We ran r²SCAN molecular dynamics on the recoil ejection of Ru from the surface of initially bare Ru(0001), then modified (added O: 7.9 per nm²) (kick along the outward normal to the Ru atom, which has 9 Ru-Ru and 2 Ru-O bonds to the surface and lies 1.16 Å below the highest atom, 0.76 nm² cell at 0 K, one trajectory after a recoil of 11.2 eV) and found that its local magnetic moment in the atomic spheres of the Ru at 118.82 fs is 2.92 Bohr magnetons, its local magnetic moment in the atomic spheres of the Ru at 154.82 fs is 3.40 Bohr magnetons and its local magnetic moment in the atomic spheres of the Ru at 208.81 fs is 3.45 Bohr magnetons.